Simulation summary

The reaction [C5H14NSi]* + AlMe2(OiPr) → Me* + [C5H14NSi]AlMe(OiPr)* (AlMe2(OiPr) = isopropoxodimethylaluminium) at a full inhibitor layer of (dimethylamino)trimethylsilane (bound by SiMe3(NMe2) → SiC5H14N* + ½ H2; 2.0 per nm²) on clean (110) surface of tungsten (1.48 nm² periodic slab model) was studied in rev-vdW-DF2//r2SCAN+rVV10 (remark: not checked against measurements; other bonds change too), where its E(adsorbed products) − E(separated reactants) equals -0.23 eV.
the reaction hfac* + O* → CF3C(O)CC(CF3)O* + OH* on Cu(111) (hfac: hexafluoroacetylacetonate) was studied in optB88-vdW//rev-vdW-DF2 (remark: not checked against measurements), where its reaction energy at infinite separation of the adsorbed species equals -0.12 eV.